Simulation summary

| Crystal | System | Theory | Remark | Result |
|---|---|---|---|---|
| amorphous InGaZnO4 | In atom (bonded to 5 O; 2.56 Å from the defect) at interstitial H (charge -1; as H on metal; nearest metals Zn at 1.7 Å, Zn at 1.7 Å, In at 2.6 Å, Ga at 3.3 Å and Zn at 3.3 Å) | DFT-r2SCAN | such values missed their lab check, which had only other elements; a learned potential made the glass; usually not the lowest form at this charge | ¹¹⁵In nuclear quadrupole coupling constant (C_Q) -328 MHz; quadrupole asymmetry parameter η 0.56 |
| amorphous indium gallium zinc oxide with an atomic ratio of In:Ga:Zn = 4:2:3 | In atom (bonded to 5 O at 2.09 to 2.18 Å), defect-free, quenched sample 1 | r2SCAN with semicore states | such values missed their lab check, which had only other elements; a learned potential made the glass | ¹¹⁵In nuclear quadrupole coupling constant (C_Q) 228 MHz |
| amorphous indium gallium zinc oxide with an atomic ratio of In:Ga:Zn = 3:1:2 | In atom (bonded to 6 O; to 5 O without the defect; 3.88 Å from the defect) at interstitial H (charge -1; as H on metal; nearest metals In at 1.8 Å, In at 2.0 Å, In at 2.8 Å, In at 3.0 Å and In at 3.4 Å) | HSE06 on r2SCAN geometries | such values missed their lab check, which had only other elements; a learned potential made the glass; usually not the lowest form at this charge; includes a lasting rearrangement of the glass | ¹¹⁵In nuclear quadrupole coupling constant (C_Q) 421 MHz |
| amorphous indium gallium zinc oxide with an atomic ratio of In:Ga:Zn = 2:1:1 | In atom (bonded to 6 O; 3.60 Å from the defect) at interstitial H (charge -1; as a hydroxyl; nearest metals Zn at 2.4 Å, Ga at 2.9 Å, In at 2.9 Å, In at 2.9 Å and In at 3.0 Å) | LAK on r2SCAN geometries | such values missed their lab check, which had only other elements; a learned potential made the glass; it may ionize in a larger cell; metals trap two of the electrons, and in HSE06 such forms are almost never as stable as charge +1 | ¹¹⁵In nuclear quadrupole coupling constant (C_Q) 221 MHz |
| amorphous indium gallium zinc oxide with an atomic ratio of In:Ga:Zn = 4:1:1 | In atom (bonded to 5 O; 3.88 Å from the defect) at interstitial H (charge -1; as a hydroxyl; nearest metals In at 2.4 Å, In at 2.4 Å, In at 2.5 Å, In at 2.9 Å and Ga at 3.0 Å) | HSE06 on r2SCAN geometries | such values missed their lab check, which had only other elements; a learned potential made the glass; metals trap two of the electrons, and in HSE06 such forms are almost never as stable as charge +1; includes a lasting rearrangement of the glass | ¹¹⁵In nuclear quadrupole coupling constant (C_Q) 140 MHz |
| amorphous In2O3 | In atom (bonded to 6 O; 2.88 Å from the defect) at interstitial H (charge +1; as a hydroxyl; nearest metals In at 2.9 Å, In at 2.9 Å, In at 2.9 Å, In at 3.1 Å and In at 3.1 Å) | DFT-r2SCAN | such values missed their lab check, which had only other elements; a learned potential made the glass | ¹¹⁵In nuclear quadrupole coupling constant (C_Q) -201 MHz; quadrupole asymmetry parameter η 0.85 |
| amorphous indium gallium zinc oxide with an atomic ratio of In:Ga:Zn = 1:1:2 | In atom (bonded to 5 O at 2.04 to 2.29 Å), defect-free, quenched sample 4 | DFT-r2SCAN | such values missed their lab check, which had only other elements; a learned potential made the glass | ¹¹⁵In nuclear quadrupole coupling constant (C_Q) -254 MHz; quadrupole asymmetry parameter η 0.88 |
| amorphous indium-zinc oxide (1:3 In:Zn) | In atom (bonded to 5 O; 1.98 Å from the defect) at an O vacancy (charge 0; the missing O was bonded to 1 In and 3 Zn; nearest metals Zn at 1.4 Å, Zn at 1.8 Å, In at 2.0 Å, Zn at 2.5 Å and Zn at 3.1 Å) | DFT-r2SCAN | such values missed their lab check, which had only other elements; a learned potential made the glass; the structure isn't a minimum in HSE06; the sign means little, as η is near 1 | ¹¹⁵In nuclear quadrupole coupling constant (C_Q) 180 MHz; quadrupole asymmetry parameter η 1 |
| amorphous indium gallium zinc oxide with an atomic ratio of In:Ga:Zn = 2:1:2 | In atom (bonded to 6 O; 3.44 Å from the defect) at an O vacancy (charge 0; the missing O was bonded to 1 In and 2 Ga; nearest metals Ga at 1.6 Å, Ga at 1.6 Å, In at 2.7 Å, Ga at 3.2 Å and Zn at 3.3 Å) | LAK on r2SCAN geometries | such values missed their lab check, which had only other elements; a learned potential made the glass | ¹¹⁵In nuclear quadrupole coupling constant (C_Q) -190 MHz |
| amorphous In-Zn oxide (In:Zn = 1:1) | In atom (bonded to 6 O at 2.12 to 2.35 Å), defect-free, quenched sample 2 | DFT-r2SCAN | such values missed their lab check, which had only other elements; a learned potential made the glass | ¹¹⁵In nuclear quadrupole coupling constant (C_Q) 228 MHz; quadrupole asymmetry parameter η 0.33 |
| amorphous indium-zinc oxide (2:1 In:Zn) | In atom (bonded to 5 O and 1 H; to 5 O without the defect; 1.99 Å from the defect) at an O vacancy holding one H (charge -1; as H on metal; the missing O was bonded to 3 In and 1 Zn; nearest metals In at 1.8 Å, In at 2.0 Å, Zn at 2.1 Å, In at 3.2 Å and In at 3.4 Å) | HSE06 on r2SCAN geometries | such values missed their lab check, which had only other elements; a learned potential made the glass; it may ionize in a larger cell; metals trap two of the electrons, and in HSE06 such forms are almost never as stable as charge +1; includes a lasting rearrangement of the glass | ¹¹⁵In nuclear quadrupole coupling constant (C_Q) -164 MHz |
| amorphous In-Ga-Zn oxide (In:Ga:Zn = 5:1:3) | In atom (bonded to 6 O; 2.58 Å from the defect) at interstitial H (charge -1; as a hydroxyl; nearest metals In at 2.4 Å, In at 2.6 Å, In at 2.6 Å, Ga at 2.7 Å and In at 3.0 Å) | HSE06 on r2SCAN geometries | such values missed their lab check, which had only other elements; a learned potential made the glass; the structure isn't a minimum in HSE06; it may ionize in a larger cell; metals trap two of the electrons, and in HSE06 such forms are almost never as stable as charge +1 | ¹¹⁵In nuclear quadrupole coupling constant (C_Q) -220 MHz |